monoclinic Cs1 F5 K3 Rb1 (Cm); HSE06; computed electronic band gap 7.78 eV
monoclinic Pb3 Se6 Sn2 (C2); r²SCAN+SOC; computed smallest valence-to-conduction band gap at the same k-point 0.425 eV